Calculated properties

Formula & Symmetry & Theory & Remark & Enthalpy of formation [eV/atom] & expt. \\
\hline
Hf2ZrC3 & Immm, No. 71 & PBE & doubtful: it includes the strain energy of another functional's geometry & -0.96 & - \\
MgHgSeTe & Pmm2 & PET-OMat-S (machine-learned potential) & - & -0.60 & - \\
high quartz (SiO2) & - & WC & - & -2.78 & SiO2 (phase not stated): formation enthalpy = -3.147 eV/atom (298 K) \\
Ta2Br & C2/m, No. 12 & PET-MAD-S 1.6 (machine-learned potential) & - & 0.04 & - \\
ZrSi4Ge5 & R3m, No. 160 & PBE & - & 0.13 & - \\
Si3N2P2 & P21/m, No. 11 & r2SCAN+rVV10 & doubtful: it includes the strain energy of another functional's geometry & -0.47 & - \\
KBiS2 & R-3m & PBE+D4 & - & -0.91 & - \\
ZrHf2NbN4 & Cmmm, No. 65 & PBEsol & - & -1.74 & - \\
LiAlS2 & R-3m, No. 166 & LDA & - & -1.39 & - \\
MoW4Ge3Si7 & Cm, No. 8 & PBE & doubtful: it includes the strain energy of another functional's geometry & -0.22 & - \\
WReS2Se2 & P3m1, No. 156 & vdW-DF2 & doubtful: it includes the strain energy of another functional's geometry & -0.28 & - \\
InAlSn4O2 & P-6m2 & vdW-DF2 & doubtful: it includes the strain energy of another functional's geometry & -0.26 & - \\
TlGaSeTe & P-6m2 & r2SCAN+D4 & doubtful: it includes the strain energy of another functional's geometry & -0.33 & - \\
Ru5Ni & P-3m1, No. 164 & SevenNet-l3i5 (machine-learned potential) & - & 0.08 & - \\
zinc-blende SiGe & F-43m, No. 216 & revPBE & - & 0.04 & - \\
Sr2Hg4CdIn & R-3m, No. 166 & vdW-DF-cx & - & -0.50 & - \\